Calculated properties

| Crystal | Space group | System | Functional | Result |
|---|---|---|---|---|
| NbW2CN2 | No. 38 | -2% axial strain in the [100] direction | r2SCAN | density of states within about 0.2 eV of the Fermi level 0.307 states/eV per atom; energy relative to the unstrained cell 10.86 meV/atom; uniaxial stress, positive in tension -16.31 GPa |
| C20H12F2N4O4 | No. 9 | - | SevenNet-l3i5+D3(BJ) (machine-learned potential) | volume 9.7 Å³/atom |
| 3R-GaSe | - | +1.6% axial strain in the [1-100] direction | HSE06+D3 | mean transverse strain -0.375 % |
| MgLaPd | P-62m | - | optPBE-vdW | energy of formation -0.69 eV/atom |
| Zr2CdN | Cmcm | - | r2SCAN | bulk modulus 133 GPa |
| Sb2S3 | No. 167 | pressure: 0.5 GPa | LDA | hole mass (harmonic mean over directions) 0.820 m_e |
| ZnIn2GeO6 | No. 146 | -1.6% axial strain in the [0001] direction | G0W0+BSE | refractive index at 589 nm with excitons 2.103 |
| Ca5Au4Mg | No. 123 | +1.2% axial strain in the [001] direction | SOGGA | volume 24.1 Å³/atom |